r²SCAN gives FeZr23N12 (space group Pmm2, No. 25) a density of 6.72 g/cm³, an energy above competing phases of 76 meV/atom, a cohesive energy of 6.66 eV/atom and a states at Fermi level of 0.42 per eV per atom.
r²SCAN predicts that YNb15B16 (space group Cmm2, No. 35) has a density of 7.37 g/cm³, an energy above competing phases of 50 meV/atom, a cohesive energy of 7.02 eV/atom and a states at Fermi level of 0.18 per eV per atom.
r2SCAN+rVV10 predicts that Bi4Sb3Te (space group Pm, No. 6) has a density of 8.43 g/cm³, an energy above competing phases of 56 meV/atom, a cohesive energy of 2.62 eV/atom and a states at Fermi level of 0.54 per eV per atom.
r²SCAN predicts that Hf2AlN MAX phase (space group P63/mmc) (no spin) has a density of 10.57 g/cm³, a cohesive energy of 6.45 eV/atom and a states at Fermi level of 0.319 per eV per atom.
r2SCAN+rVV10 gives GeAs4Se8 (space group F-43m, No. 216) a density of 5.04 g/cm³, an energy above competing phases of 47 meV/atom and a cohesive energy of 3.04 eV/atom.
r²SCAN predicts that SrPd3Al2 (space group P6/mmm, No. 191) has a density of 6.91 g/cm³, an energy above competing phases of -26 meV/atom, a cohesive energy of 4.40 eV/atom and a states at Fermi level of 0.22 per eV per atom.
r²SCAN gives Nb3SiC (space group Cmcm) a density of 7.35 g/cm³, an energy above competing phases of -1 meV/atom, a cohesive energy of 7.03 eV/atom and a states at Fermi level of 0.44 per eV per atom.
r²SCAN predicts that CsCl-type TiBe has a density of 3.76 g/cm³, a cohesive energy of 4.40 eV/atom and a states at Fermi level of 0.239 per eV per atom.
r²SCAN predicts that ZrTaC (space group C2/m, No. 12) has a density of 10.24 g/cm³, an energy above competing phases of 70 meV/atom, a cohesive energy of 7.72 eV/atom and a states at Fermi level of 0.58 per eV per atom.
r2SCAN+rVV10 gives wurtzite-stannite Cu2ZnGeS4 (space group Pmn21) a density of 4.46 g/cm³, an energy above competing phases of 6 meV/atom and a cohesive energy of 3.84 eV/atom. Experiment gives Cu2ZnGeS4 (Pmn21) a density of 4.34 g/cm³ (orthorhombic).
r²SCAN gives Ni13Ga9 (space group C2/m) a density of 8.79 g/cm³, an energy above competing phases of -5 meV/atom, a cohesive energy of 4.27 eV/atom and a states at Fermi level of 0.45 per eV per atom.
r2SCAN+U+rVV10 predicts that Ba16MgMn7I48 (space group P-1, No. 2) has a density of 5.02 g/cm³ and an energy above competing phases of 3 meV/atom.
r²SCAN gives LaP3O9 (space group C2221) a density of 3.42 g/cm³, an energy above competing phases of -10 meV/atom and a cohesive energy of 5.78 eV/atom. Experiment gives LaP3O9 (amorphous) a density of 3.26 g/cm³ (melt-quenched glass).
r²SCAN gives double perovskite Sr2AlTaO6 a density of 6.74 g/cm³, an energy above competing phases of -55 meV/atom and a cohesive energy of 6.57 eV/atom.
r²SCAN gives Y3Sb (space group P4_2/n, No. 86) a density of 5.37 g/cm³, an energy above competing phases of 8 meV/atom, a cohesive energy of 4.45 eV/atom and a states at Fermi level of 0.75 per eV per atom.
r²SCAN gives Mn2VGa (space group Fm-3m) a density of 6.91 g/cm³, an energy above competing phases of -42 meV/atom, a cohesive energy of 3.80 eV/atom and a states at Fermi level of 0.49 per eV per atom.
r²SCAN predicts that Mg2Ir5AlB2 (space group P4/mbm, No. 127) has a density of 13.66 g/cm³, an energy above competing phases of -55 meV/atom, a cohesive energy of 6.17 eV/atom and a states at Fermi level of 0.25 per eV per atom.
r²SCAN gives GdIrIn (space group P-62m, No. 189) a density of 11.92 g/cm³, an energy above competing phases of -11 meV/atom, a cohesive energy of 5.27 eV/atom and a states at Fermi level of 0.65 per eV per atom.
r2SCAN+U gives Zn2V4O9 (space group P-1, No. 2) a density of 5.26 g/cm³ and an energy above competing phases of 59 meV/atom.
r²SCAN gives NaCl-type TbP a density of 6.82 g/cm³, an energy above competing phases of -269 meV/atom and a states at Fermi level of 0.08 per eV per atom.
r²SCAN predicts that MnP-type PdGe has a density of 9.21 g/cm³, an energy above competing phases of -27 meV/atom, a cohesive energy of 4.41 eV/atom and a states at Fermi level of 0.25 per eV per atom.
r²SCAN gives Y4Bi8Ta3WO28 (space group P2/m, No. 10) a density of 8.56 g/cm³, an energy above competing phases of 73 meV/atom, a cohesive energy of 5.72 eV/atom and a states at Fermi level of 0.14 per eV per atom.
r2SCAN+rVV10 gives LiReO2F4 (space group P-42_1m, No. 113) a density of 5.29 g/cm³, an energy above competing phases of -31 meV/atom and a cohesive energy of 4.81 eV/atom.
r2SCAN+rVV10 predicts that Ca3Sb2O (space group Cmcm, No. 63) has a density of 4.20 g/cm³, an energy above competing phases of 64 meV/atom, a cohesive energy of 4.28 eV/atom and a states at Fermi level of 0.13 per eV per atom.